Task: estimate the DFT (r2SCAN) result for ZrGeSi₂O₈ in P3.
Answer: lattice constant a 5.278 Å, lattice constant c 9.294 Å, density 2.577 g/cm³, mean distance to the nearest neighbour 1.653 Å, shortest distance from Zr to its first shell of neighbours 1.949 Å and longest distance from Zr to its first shell of neighbours 1.963 Å